Calculated properties

formula	space group	case	theory	remark	work function φ [eV]
Ru7Co	P-6m2	(11-20) surface, 6.7 Å film	HSE06	doubtful	4.36
ZrNiBi	Cmcm	2D slab, 2-layer stack	r2SCAN+rVV10	-	4.26
ZrGaSe	P4/nmm	(100) surface, 5.5 Å film	PBEsol	-	4.05
MoPtPd	-	thin (110)-oriented layer, slab thickness of about 11 Å, indexed in the ordered cell, Pd atoms nearest the surface replaced with Ag	r2SCAN	-	5.04